## monoclinic zirconium(IV) oxide in P2$_{1}$/c, point defect Tc$_{\mathrm{Zr}}$, charge -1, spin 1, about C1 symmetry, nucleus: Tc with 6 O at 2.00 to 2.22 Å, part of the defect and with the most spin
PBEsol on HSE06 geometries results
Voronoi spin population of the atom: 1.624 electrons

## amorphous Ga-Zn oxide (Ga:Zn = 2:1), Ga atom (bonded to 4 O; 3.55 Å from the defect) at an O vacancy holding one H (charge +1; as H on metal; the missing O was bonded to 2 Ga and 1 Zn; nearest metals Ga at 1.7 Å, Zn at 2.0 Å, Ga at 2.5 Å, Zn at 2.9 Å and Ga at 3.1 Å)
LAK on r2SCAN geometries results
remark: such values missed their lab check; a learned potential made the glass; includes a lasting rearrangement of the glass
⁷¹Ga QCC (C_Q): 10.9 MHz

## hydroxylated monoclinic HfO$_{2}$(-111) with terminal and bridging OH densities of 2.3 and 2.3 nm⁻² respectively, band of the Hf-O stretch of OH bonded to two Hf (mixed with the bend of OH bonded to two Hf; the higher in wavenumber of 2 such; one mode per cell) at the reacting site after the step O-H* + HfCl4 → O-HfCl3* + HCl, 1.3 nm² per periodic cell
r2SCAN+rVV10 results
remark: such values missed their lab check in r2SCAN+rVV10; the product may have lower forms; less sure, as it couples to atoms that were held
ν̃_harm: 606 cm^-1

## H interstitial in 1:1:1 (In:Sn:Zn) amorphous In-Sn-Zn oxide, averaged over sites
HISS results
remark: a learned potential made the glass; not checked against measurements
lowest single-hop oxygen-to-oxygen proton migration barrier, charge +1: 0.76 eV